| Compound | Symmetry | Case | Method | Remark | Result | experiment |
|---|---|---|---|---|---|---|
| NiFe | C2 | (100) face, 4.0 Å thin film | DFT (r2SCAN) | - | density of states within about 0.2 eV of the Fermi level 0.685 states/eV per atom; spin polarisation near the Fermi level -64.16 %; largest spin moment on one atom 3.109 μB | - |
| Hf₃CN₂ | P2/m | - | LAK | doubtful: it includes the strain energy of another functional's geometry | energy of formation -1.6 eV per atom | - |
| Mg3Cd | Pm-3m | (111) surface, 10.0 Å film | DFT (r2SCAN) | doubtful: it includes the strain energy of another functional's geometry | surface energy 0.5 J/m² | - |
| B₂CTe | P3m1 | two-dimensional structure, 5 ML | vdW-DF2 | doubtful: differences from other cells or methods may come from unequal k-meshes, smearings or other settings | density of states within about 0.2 eV of the Fermi level 0.233 states/eV per atom | - |
| zinc-blende AlAs | F-43m | (110) surface, 14.2 Å film | PET-MAD-S 1.6+D3(BJ) (machine-learned potential) | - | surface energy 1.0 J/m² | - |
| rutile vanadium(IV) oxide | - | (100) face, 11.3 Å thin film | revPBE | - | density of states within about 0.2 eV of the Fermi level 0.440 states/eV per atom; spin polarisation near the Fermi level 96.02 %; largest spin moment on one atom 0.935 μB | - |
| MgZrN₂ | R3̄m | (112̄0) face, 8.0 Å thin film | DFT (PBE) | - | electron affinity 3.0 eV | - |
| TiSnS₃Se | Pm | - | PBE+D3(BJ) | - | lattice constant a 5.655 Å; lattice constant b 3.542 Å; lattice constant c 6.362 Å; density 4.454 g/cm³; mean distance to the nearest neighbour 2.491 Å; β of the conventional cell 91.04 ° | - |
| cobalt metal | - | (001)-oriented slab, ~12 Å thick, outermost Co replaced by Fe | DFT (PBE) | - | mean distance to the nearest neighbour 2.481 Å; height between the outermost atoms 10.70 Å; distance from a replaced site to the nearest atom of the rest of the film 2.538 Å | - |
| Ge₃Si₅ | Cm | - | DFT (PBEsol) | - | lattice constant a 12.93 Å; lattice constant b 3.900 Å; lattice constant c 6.749 Å; density 3.551 g/cm³; mean distance to the nearest neighbour 2.367 Å; β of the conventional cell 100.0 ° | - |
| cubic spinel zinc indate | - | neutral Cu interstitial, 28-atom supercell, referenced to the pure elements | PBE+D3(BJ) | doubtful: it includes the strain energy of another functional's geometry | defect formation energy 2.7 eV | - |
| Pt₂GeSi | Pmn2₁ | (100) face, 7.3 Å thin film | PET-OMAD-S (machine-learned potential) | - | surface energy 1.5 J/m² | - |
| cadmium tin diphosphide | P3m1 | (112̄0) face, 8.3 Å thin film | DFT (PBEsol) | - | ionization potential 5.1 eV | - |
| PbSnSeTe | R3m | - | DFT (PBEsol) | - | lattice constant a 4.374 Å; lattice constant c 21.69 Å | - |
| CuSn₄ | Ccce | (110) face, 11.3 Å thin film | DFT (PBE) | - | work function 4.1 eV | - |
| Li₃AgMg₂C₄O₁₂ | P1 | - | SevenNet-l3i5 (machine-learned potential) | - | shear modulus (Hill average) 17.65 GPa; Young's modulus (Hill average) 45.71 GPa; highest zone-centre vibration of the computed cell 1460 cm⁻¹; Poisson's ratio (Hill average) 0.295; longitudinal speed of sound in a polycrystal 4.529 km/s; transverse speed of sound in a polycrystal 2.444 km/s | - |
| LaSi2NbO8 | I-4m2 | - | MACE-MPA-0 (machine-learned potential) | - | elastic constant C44 43.69 GPa; Poisson's ratio (Hill average) 0.349; longitudinal speed of sound in a polycrystal 7.079 km/s; transverse speed of sound in a polycrystal 3.413 km/s; elastic Debye temperature 495.5 K | - |
| Zn2STe | R3m | (11-20) surface, 6.1 Å film | DFT (PBE) | - | electron affinity 3.7 eV | - |
| Sn₃S₂Se₄ | P3m1 | - | PBE+D3(BJ) | - | theoretical widest gap near the Fermi level 0.584 eV; theoretical gap between filled and empty levels 0.584 eV | - |
| Al₆C₃N₂ | R3̄m | Cl substitutional on N, substitution level 1/6 | WC | doubtful: the moment doesn't fit the electron count, so bands are partly filled on this k-mesh | theoretical widest gap near the Fermi level 0.586 eV; theoretical gap between filled and empty levels 0.000 eV | - |
| W₂MoS₃Se₃ | Cm | two-dimensional structure, 1L | vdW-DF-cx | doubtful | electron affinity 3.8 eV | - |
| half-Heusler MgCuBi | F-43m | - | DFT (PBEsol) | - | lattice constant a 6.335 Å; density 7.756 g/cm³; mean distance to the nearest neighbour 2.743 Å; shortest distance between two atoms 2.743 Å | a = 6.26 Å |
| TiPtS₄ | P3̄m1 | In substitutional on Ti, substitution level 1/4 | rev-vdW-DF2 | - | density of states within about 0.4 eV of the Fermi level 0.184 states/eV per atom | - |
| In₂BrI | Amm2 | - | DFT (PBEsol) | - | lowest optical phonon at the zone centre (negative if imaginary) 13.01 cm⁻¹ | - |
| Ba₄Zr₂HfPbO₁₂ | I4/mmm | - | SevenNet-0+D3(BJ) (machine-learned potential) | - | transverse speed of sound in a polycrystal 3.412 km/s; elastic Debye temperature 455.6 K | - |
| Hg₄S₂SeTe | Cm | (010) face, 6.5 Å thin film | MACE-MPA-0 (machine-learned potential) | - | surface energy 0.1 J/m² | - |
| Ni2CuAl3 | P4mm | neutral Cu-on-Al antisite (next to 8 Al, 1 Cu and 5 Ni), 24-atom cell, from the pure elements | MACE-MPA-0 (machine-learned potential) | - | defect formation energy 0.5 eV | - |
| tripotassium phosphide | P6₃/mmc | (0001) face, 15.2 Å thin film | PBE+D3 | - | electron affinity 1.9 eV | - |
| silicon(IV) oxide | R32 | (101̄0) face, 9.3 Å thin film | WC | - | ionization potential 7.7 eV | SiO2 (amorphous): ionisation energy = 9.4 eV |
| aluminum orthotantalate | C2/c | (010) face, 5.0 Å thin film | DFT (PBEsol) | - | ionization potential 6.8 eV | - |
| wurtzite gallium monophosphide | - | (101̄0) face, 13.3 Å thin film | rSCAN | - | electron affinity 3.9 eV | GaP (cubic, F-43m): electron affinity = 3.8 eV |
| BaSrZrGeO6 | F-43m | neutral Sr vacancy, 40-atom cell | optB88-vdW | - | theoretical widest gap near the Fermi level 4.069 eV; theoretical gap between filled and empty levels 0.000 eV | - |